Simulation summary

Formula; Symmetry; Functional; Conduction-band effective mass [m_0]
HgBe4STe4; R3m; r2SCAN+D3(BJ); 0.52